Simulation summary

crystal	system	functional	remark	E_seg at the most stable site, relative to a bulk NiAl interstitial site (negative = bound) [eV]
interstitial B at the Σ7 (321)[-111] symmetric tilt grain boundary in CsCl-type NiAl	one solute atom per 0.92 nm²	RPBE	not checked against measurements	-2.40